## gaseous BrO2, name: bromine dioxide
binary-encounter-Bethe (BEB) theory on Hartree-Fock orbitals with an ωB97M-V threshold results
remark: not checked against measurements; its ionization threshold is unsure
electron-impact total ionization cross section (TICS) at 12 eV: 0.0617 Å²
electron-impact total ionization cross section (TICS) at 15 eV: 0.364 Å²
electron-impact total ionization cross section (TICS) at 20 eV: 1.32 Å²
electron-impact total ionization cross section (TICS) at 30 eV: 3.14 Å²
electron-impact total ionization cross section (TICS) at 50 eV: 4.94 Å²
electron-impact total ionization cross section (TICS) at 70 eV: 5.57 Å²

## gaseous GaCl2(OSiMe3), name: dichloro(trimethylsiloxo)gallium
binary-encounter-Bethe (BEB) theory on Hartree-Fock orbitals with an ωB97M-V threshold results
remark: not checked against measurements
electron-impact total ionization cross section (TICS) at 12 eV: 0.395 Å²
electron-impact total ionization cross section (TICS) at 15 eV: 1.94 Å²
electron-impact total ionization cross section (TICS) at 20 eV: 6.89 Å²
electron-impact total ionization cross section (TICS) at 30 eV: 13.9 Å²
electron-impact total ionization cross section (TICS) at 50 eV: 19.7 Å²
electron-impact total ionization cross section (TICS) at 70 eV: 21.1 Å²

## gaseous SiH3(OiPr), name: isopropoxysilane
binary-encounter-Bethe (BEB) theory on Hartree-Fock orbitals with an ωB97M-V threshold results
remark: not checked against measurements
electron-impact total ionization cross section (TICS) at 12 eV: 0.184 Å²
electron-impact total ionization cross section (TICS) at 15 eV: 1.08 Å²
electron-impact total ionization cross section (TICS) at 20 eV: 3.91 Å²
electron-impact total ionization cross section (TICS) at 30 eV: 8.41 Å²
electron-impact total ionization cross section (TICS) at 50 eV: 12.2 Å²
electron-impact total ionization cross section (TICS) at 70 eV: 13.1 Å²

## gaseous SnH3F, name: fluorotrihydridotin
binary-encounter-Bethe (BEB) theory on Hartree-Fock orbitals with an ωB97M-V threshold results
remark: not checked against measurements
electron-impact total ionization cross section (TICS) at 12 eV: 0.00923 Å²
electron-impact total ionization cross section (TICS) at 15 eV: 0.706 Å²
electron-impact total ionization cross section (TICS) at 20 eV: 2.02 Å²
electron-impact total ionization cross section (TICS) at 30 eV: 3.96 Å²
electron-impact total ionization cross section (TICS) at 50 eV: 5.40 Å²
electron-impact total ionization cross section (TICS) at 70 eV: 5.69 Å²

## gaseous RuO2Cl2, name: dichlorodioxoruthenium
binary-encounter-Bethe (BEB) theory on Hartree-Fock orbitals with an ωB97M-V threshold results
remark: not checked against measurements; its ionization threshold is unsure; Hartree-Fock's electronic state may differ from DFT's
electron-impact total ionization cross section (TICS) at 12 eV: 0.284 Å²
electron-impact total ionization cross section (TICS) at 15 eV: 1.22 Å²
electron-impact total ionization cross section (TICS) at 20 eV: 3.67 Å²
electron-impact total ionization cross section (TICS) at 30 eV: 7.57 Å²
electron-impact total ionization cross section (TICS) at 50 eV: 11.1 Å²
electron-impact total ionization cross section (TICS) at 70 eV: 12.1 Å²

## gaseous Hf(vinyl)Cl3, name: trichloro(vinyl)hafnium
binary-encounter-Bethe (BEB) theory on Hartree-Fock orbitals with an ωB97M-V threshold results
remark: not checked against measurements; Hartree-Fock's electronic state may differ from DFT's
electron-impact total ionization cross section (TICS) at 12 eV: 0.214 Å²
electron-impact total ionization cross section (TICS) at 15 eV: 1.81 Å²
electron-impact total ionization cross section (TICS) at 20 eV: 6.05 Å²
electron-impact total ionization cross section (TICS) at 30 eV: 11.6 Å²
electron-impact total ionization cross section (TICS) at 50 eV: 16.1 Å²
electron-impact total ionization cross section (TICS) at 70 eV: 17.0 Å²

## gaseous ZrCl4(PH3), name: tetrachloro(phosphine)zirconium
binary-encounter-Bethe (BEB) theory on Hartree-Fock orbitals with an ωB97M-V threshold results
remark: not checked against measurements; Hartree-Fock's electronic state may differ from DFT's
electron-impact total ionization cross section (TICS) at 12 eV: 0.211 Å²
electron-impact total ionization cross section (TICS) at 15 eV: 2.07 Å²
electron-impact total ionization cross section (TICS) at 20 eV: 7.23 Å²
electron-impact total ionization cross section (TICS) at 30 eV: 13.8 Å²
electron-impact total ionization cross section (TICS) at 50 eV: 19.0 Å²
electron-impact total ionization cross section (TICS) at 70 eV: 19.9 Å²

## gaseous NbF5(C2H4), name: (ethylene)pentafluoroniobium
binary-encounter-Bethe (BEB) theory on Hartree-Fock orbitals with an ωB97M-V threshold results
remark: not checked against measurements; Hartree-Fock's electronic state may differ from DFT's
electron-impact total ionization cross section (TICS) at 12 eV: 0.0257 Å²
electron-impact total ionization cross section (TICS) at 15 eV: 0.305 Å²
electron-impact total ionization cross section (TICS) at 20 eV: 1.45 Å²
electron-impact total ionization cross section (TICS) at 30 eV: 5.28 Å²
electron-impact total ionization cross section (TICS) at 50 eV: 9.46 Å²
electron-impact total ionization cross section (TICS) at 70 eV: 11.2 Å²

## gaseous InCl3(thf), name: trichloro(tetrahydrofuran)indium
binary-encounter-Bethe (BEB) theory on Hartree-Fock orbitals with an ωB97M-V threshold results
remark: not checked against measurements
electron-impact total ionization cross section (TICS) at 12 eV: 0.352 Å²
electron-impact total ionization cross section (TICS) at 15 eV: 2.69 Å²
electron-impact total ionization cross section (TICS) at 20 eV: 7.75 Å²
electron-impact total ionization cross section (TICS) at 30 eV: 15.1 Å²
electron-impact total ionization cross section (TICS) at 50 eV: 21.6 Å²
electron-impact total ionization cross section (TICS) at 70 eV: 23.2 Å²

## gaseous InF3(PMe3), name: trifluoro(trimethylphosphine)indium
binary-encounter-Bethe (BEB) theory on Hartree-Fock orbitals with an ωB97M-V threshold results
remark: not checked against measurements
electron-impact total ionization cross section (TICS) at 12 eV: 0.147 Å²
electron-impact total ionization cross section (TICS) at 15 eV: 0.548 Å²
electron-impact total ionization cross section (TICS) at 20 eV: 3.37 Å²
electron-impact total ionization cross section (TICS) at 30 eV: 8.76 Å²
electron-impact total ionization cross section (TICS) at 50 eV: 14.4 Å²
electron-impact total ionization cross section (TICS) at 70 eV: 16.2 Å²

## gaseous 1-C4F8, name: octafluoro-1-butene
binary-encounter-Bethe (BEB) theory on Hartree-Fock orbitals with an ωB97M-V threshold results
remark: not checked against measurements
electron-impact total ionization cross section (TICS) at 12 eV: 0.0974 Å²
electron-impact total ionization cross section (TICS) at 15 eV: 0.343 Å²
electron-impact total ionization cross section (TICS) at 20 eV: 0.944 Å²
electron-impact total ionization cross section (TICS) at 30 eV: 4.26 Å²
electron-impact total ionization cross section (TICS) at 50 eV: 8.89 Å²
electron-impact total ionization cross section (TICS) at 70 eV: 11.1 Å²

## gaseous AsF2Cl, name: chlorodifluoroarsine
binary-encounter-Bethe (BEB) theory on Hartree-Fock orbitals with an ωB97M-V threshold results
remark: not checked against measurements
electron-impact total ionization cross section (TICS) at 12 eV: 0.0169 Å²
electron-impact total ionization cross section (TICS) at 15 eV: 0.507 Å²
electron-impact total ionization cross section (TICS) at 20 eV: 1.79 Å²
electron-impact total ionization cross section (TICS) at 30 eV: 4.24 Å²
electron-impact total ionization cross section (TICS) at 50 eV: 6.60 Å²
electron-impact total ionization cross section (TICS) at 70 eV: 7.36 Å²

## gaseous AlMe2(CF3), name: dimethyl(trifluoromethyl)aluminium
binary-encounter-Bethe (BEB) theory on Hartree-Fock orbitals with an ωB97M-V threshold results
remark: not checked against measurements
electron-impact total ionization cross section (TICS) at 12 eV: 0.173 Å²
electron-impact total ionization cross section (TICS) at 15 eV: 0.769 Å²
electron-impact total ionization cross section (TICS) at 20 eV: 3.06 Å²
electron-impact total ionization cross section (TICS) at 30 eV: 7.12 Å²
electron-impact total ionization cross section (TICS) at 50 eV: 11.0 Å²
electron-impact total ionization cross section (TICS) at 70 eV: 12.2 Å²

## gaseous PH2Cl, name: chlorophosphine
binary-encounter-Bethe (BEB) theory on Hartree-Fock orbitals with an ωB97M-V threshold results
remark: not checked against measurements
electron-impact total ionization cross section (TICS) at 12 eV: 0.295 Å²
electron-impact total ionization cross section (TICS) at 15 eV: 1.14 Å²
electron-impact total ionization cross section (TICS) at 20 eV: 3.03 Å²
electron-impact total ionization cross section (TICS) at 30 eV: 5.45 Å²
electron-impact total ionization cross section (TICS) at 50 eV: 7.21 Å²
electron-impact total ionization cross section (TICS) at 70 eV: 7.40 Å²

## gaseous CF3C≡CH, name: 3,3,3-trifluoropropyne
binary-encounter-Bethe (BEB) theory on Hartree-Fock orbitals with an ωB97M-V threshold results
remark: not checked against measurements
electron-impact total ionization cross section (TICS) at 12 eV: 0.00348 Å²
electron-impact total ionization cross section (TICS) at 15 eV: 0.525 Å²
electron-impact total ionization cross section (TICS) at 20 eV: 1.42 Å²
electron-impact total ionization cross section (TICS) at 30 eV: 3.66 Å²
electron-impact total ionization cross section (TICS) at 50 eV: 6.24 Å²
electron-impact total ionization cross section (TICS) at 70 eV: 7.25 Å²

## gaseous TaF5(PH3), name: pentafluoro(phosphine)tantalum
binary-encounter-Bethe (BEB) theory on Hartree-Fock orbitals with an ωB97M-V threshold results
remark: not checked against measurements; Hartree-Fock's electronic state may differ from DFT's
electron-impact total ionization cross section (TICS) at 12 eV: 0.000309 Å²
electron-impact total ionization cross section (TICS) at 15 eV: 0.282 Å²
electron-impact total ionization cross section (TICS) at 20 eV: 1.53 Å²
electron-impact total ionization cross section (TICS) at 30 eV: 5.31 Å²
electron-impact total ionization cross section (TICS) at 50 eV: 9.23 Å²
electron-impact total ionization cross section (TICS) at 70 eV: 10.8 Å²

## gaseous B(NCO)3, name: tris(isocyanato)borane
binary-encounter-Bethe (BEB) theory on Hartree-Fock orbitals with an ωB97M-V threshold results
remark: not checked against measurements
electron-impact total ionization cross section (TICS) at 12 eV: 0.0713 Å²
electron-impact total ionization cross section (TICS) at 15 eV: 0.781 Å²
electron-impact total ionization cross section (TICS) at 20 eV: 2.57 Å²
electron-impact total ionization cross section (TICS) at 30 eV: 6.63 Å²
electron-impact total ionization cross section (TICS) at 50 eV: 10.9 Å²
electron-impact total ionization cross section (TICS) at 70 eV: 12.5 Å²

## gaseous AlCl3(AsH3), name: (arsine)trichloroaluminium
binary-encounter-Bethe (BEB) theory on Hartree-Fock orbitals with an ωB97M-V threshold results
remark: not checked against measurements
electron-impact total ionization cross section (TICS) at 12 eV: 0.146 Å²
electron-impact total ionization cross section (TICS) at 15 eV: 1.97 Å²
electron-impact total ionization cross section (TICS) at 20 eV: 6.25 Å²
electron-impact total ionization cross section (TICS) at 30 eV: 11.7 Å²
electron-impact total ionization cross section (TICS) at 50 eV: 15.8 Å²
electron-impact total ionization cross section (TICS) at 70 eV: 16.4 Å²

## gaseous WOCl4(C2H4), name: tetrachloro(ethylene)oxotungsten
binary-encounter-Bethe (BEB) theory on Hartree-Fock orbitals with an ωB97M-V threshold results
remark: not checked against measurements; Hartree-Fock's electronic state may differ from DFT's
electron-impact total ionization cross section (TICS) at 12 eV: 0.172 Å²
electron-impact total ionization cross section (TICS) at 15 eV: 1.79 Å²
electron-impact total ionization cross section (TICS) at 20 eV: 6.50 Å²
electron-impact total ionization cross section (TICS) at 30 eV: 13.6 Å²
electron-impact total ionization cross section (TICS) at 50 eV: 19.7 Å²
electron-impact total ionization cross section (TICS) at 70 eV: 21.1 Å²

## gaseous TaCl5(NHMe2), name: pentachloro(dimethylamine)tantalum
binary-encounter-Bethe (BEB) theory on Hartree-Fock orbitals with an ωB97M-V threshold results
remark: not checked against measurements; its ionization threshold is unsure; Hartree-Fock's electronic state may differ from DFT's
electron-impact total ionization cross section (TICS) at 12 eV: 0.173 Å²
electron-impact total ionization cross section (TICS) at 15 eV: 2.36 Å²
electron-impact total ionization cross section (TICS) at 20 eV: 8.45 Å²
electron-impact total ionization cross section (TICS) at 30 eV: 17.1 Å²
electron-impact total ionization cross section (TICS) at 50 eV: 24.3 Å²
electron-impact total ionization cross section (TICS) at 70 eV: 25.9 Å²

## gaseous AlMe2(OCH2CF3), name: dimethyl(2,2,2-trifluoroethoxo)aluminium
binary-encounter-Bethe (BEB) theory on Hartree-Fock orbitals with an ωB97M-V threshold results
remark: not checked against measurements
electron-impact total ionization cross section (TICS) at 12 eV: 0.270 Å²
electron-impact total ionization cross section (TICS) at 15 eV: 1.09 Å²
electron-impact total ionization cross section (TICS) at 20 eV: 3.89 Å²
electron-impact total ionization cross section (TICS) at 30 eV: 8.98 Å²
electron-impact total ionization cross section (TICS) at 50 eV: 13.9 Å²
electron-impact total ionization cross section (TICS) at 70 eV: 15.5 Å²

## gaseous TiCl4(OH2), name: aquatetrachlorotitanium
binary-encounter-Bethe (BEB) theory on Hartree-Fock orbitals with an ωB97M-V threshold results
remark: not checked against measurements; Hartree-Fock's electronic state may differ from DFT's
electron-impact total ionization cross section (TICS) at 12 eV: 0.205 Å²
electron-impact total ionization cross section (TICS) at 15 eV: 1.73 Å²
electron-impact total ionization cross section (TICS) at 20 eV: 5.91 Å²
electron-impact total ionization cross section (TICS) at 30 eV: 11.5 Å²
electron-impact total ionization cross section (TICS) at 50 eV: 16.1 Å²
electron-impact total ionization cross section (TICS) at 70 eV: 17.1 Å²

## gaseous SbF2Cl, name: chlorodifluoroantimony
binary-encounter-Bethe (BEB) theory on Hartree-Fock orbitals with an ωB97M-V threshold results
remark: not checked against measurements
electron-impact total ionization cross section (TICS) at 12 eV: 0.0459 Å²
electron-impact total ionization cross section (TICS) at 15 eV: 0.614 Å²
electron-impact total ionization cross section (TICS) at 20 eV: 2.12 Å²
electron-impact total ionization cross section (TICS) at 30 eV: 4.76 Å²
electron-impact total ionization cross section (TICS) at 50 eV: 7.20 Å²
electron-impact total ionization cross section (TICS) at 70 eV: 7.93 Å²

## gaseous SnF2(NH2)2, name: diamidodifluorotin
binary-encounter-Bethe (BEB) theory on Hartree-Fock orbitals with an ωB97M-V threshold results
remark: not checked against measurements
electron-impact total ionization cross section (TICS) at 12 eV: 0.110 Å²
electron-impact total ionization cross section (TICS) at 15 eV: 0.604 Å²
electron-impact total ionization cross section (TICS) at 20 eV: 2.09 Å²
electron-impact total ionization cross section (TICS) at 30 eV: 5.14 Å²
electron-impact total ionization cross section (TICS) at 50 eV: 8.13 Å²
electron-impact total ionization cross section (TICS) at 70 eV: 9.16 Å²

## gaseous AlH2(CF3), name: dihydrido(trifluoromethyl)aluminium
binary-encounter-Bethe (BEB) theory on Hartree-Fock orbitals with an ωB97M-V threshold results
remark: not checked against measurements
electron-impact total ionization cross section (TICS) at 12 eV: 0.136 Å²
electron-impact total ionization cross section (TICS) at 15 eV: 0.801 Å²
electron-impact total ionization cross section (TICS) at 20 eV: 2.05 Å²
electron-impact total ionization cross section (TICS) at 30 eV: 4.51 Å²
electron-impact total ionization cross section (TICS) at 50 eV: 6.85 Å²
electron-impact total ionization cross section (TICS) at 70 eV: 7.65 Å²

## gaseous MgCl(NCO), name: chloro(isocyanato)magnesium
binary-encounter-Bethe (BEB) theory on Hartree-Fock orbitals with an ωB97M-V threshold results
remark: not checked against measurements
electron-impact total ionization cross section (TICS) at 12 eV: 0.201 Å²
electron-impact total ionization cross section (TICS) at 15 eV: 1.33 Å²
electron-impact total ionization cross section (TICS) at 20 eV: 3.45 Å²
electron-impact total ionization cross section (TICS) at 30 eV: 6.53 Å²
electron-impact total ionization cross section (TICS) at 50 eV: 9.09 Å²
electron-impact total ionization cross section (TICS) at 70 eV: 9.68 Å²

## gaseous HfCl3(NH2), name: amidotrichlorohafnium
binary-encounter-Bethe (BEB) theory on Hartree-Fock orbitals with an ωB97M-V threshold results
remark: not checked against measurements; Hartree-Fock's electronic state may differ from DFT's
electron-impact total ionization cross section (TICS) at 12 eV: 0.171 Å²
electron-impact total ionization cross section (TICS) at 15 eV: 1.54 Å²
electron-impact total ionization cross section (TICS) at 20 eV: 5.31 Å²
electron-impact total ionization cross section (TICS) at 30 eV: 10.2 Å²
electron-impact total ionization cross section (TICS) at 50 eV: 14.1 Å²
electron-impact total ionization cross section (TICS) at 70 eV: 15.0 Å²

## gaseous MgFCl, name: chlorofluoromagnesium
binary-encounter-Bethe (BEB) theory on Hartree-Fock orbitals with an ωB97M-V threshold results
remark: not checked against measurements
electron-impact total ionization cross section (TICS) at 12 eV: 0.0272 Å²
electron-impact total ionization cross section (TICS) at 15 eV: 0.795 Å²
electron-impact total ionization cross section (TICS) at 20 eV: 2.38 Å²
electron-impact total ionization cross section (TICS) at 30 eV: 4.44 Å²
electron-impact total ionization cross section (TICS) at 50 eV: 6.08 Å²
electron-impact total ionization cross section (TICS) at 70 eV: 6.44 Å²

## gaseous BCl3(NMe3), name: trichloro(trimethylamine)boron
binary-encounter-Bethe (BEB) theory on Hartree-Fock orbitals with an ωB97M-V threshold results
remark: not checked against measurements
electron-impact total ionization cross section (TICS) at 12 eV: 0.400 Å²
electron-impact total ionization cross section (TICS) at 15 eV: 2.34 Å²
electron-impact total ionization cross section (TICS) at 20 eV: 6.87 Å²
electron-impact total ionization cross section (TICS) at 30 eV: 13.7 Å²
electron-impact total ionization cross section (TICS) at 50 eV: 19.6 Å²
electron-impact total ionization cross section (TICS) at 70 eV: 20.9 Å²

## gaseous AsO2I, name: iododioxoarsenic
binary-encounter-Bethe (BEB) theory on Hartree-Fock orbitals with an ωB97M-V threshold results
remark: not checked against measurements
electron-impact total ionization cross section (TICS) at 12 eV: 0.156 Å²
electron-impact total ionization cross section (TICS) at 15 eV: 1.20 Å²
electron-impact total ionization cross section (TICS) at 20 eV: 3.39 Å²
electron-impact total ionization cross section (TICS) at 30 eV: 6.48 Å²
electron-impact total ionization cross section (TICS) at 50 eV: 9.02 Å²
electron-impact total ionization cross section (TICS) at 70 eV: 9.60 Å²

## gaseous SiF3(OiPr), name: trifluoro(isopropoxy)silane
binary-encounter-Bethe (BEB) theory on Hartree-Fock orbitals with an ωB97M-V threshold results
remark: not checked against measurements
electron-impact total ionization cross section (TICS) at 12 eV: 0.0419 Å²
electron-impact total ionization cross section (TICS) at 15 eV: 0.407 Å²
electron-impact total ionization cross section (TICS) at 20 eV: 2.26 Å²
electron-impact total ionization cross section (TICS) at 30 eV: 6.59 Å²
electron-impact total ionization cross section (TICS) at 50 eV: 11.1 Å²
electron-impact total ionization cross section (TICS) at 70 eV: 12.7 Å²

## gaseous BH2(OtBu), name: (tert-butoxy)borane
binary-encounter-Bethe (BEB) theory on Hartree-Fock orbitals with an ωB97M-V threshold results
remark: not checked against measurements
electron-impact total ionization cross section (TICS) at 12 eV: 0.162 Å²
electron-impact total ionization cross section (TICS) at 15 eV: 0.940 Å²
electron-impact total ionization cross section (TICS) at 20 eV: 3.83 Å²
electron-impact total ionization cross section (TICS) at 30 eV: 8.59 Å²
electron-impact total ionization cross section (TICS) at 50 eV: 12.8 Å²
electron-impact total ionization cross section (TICS) at 70 eV: 13.9 Å²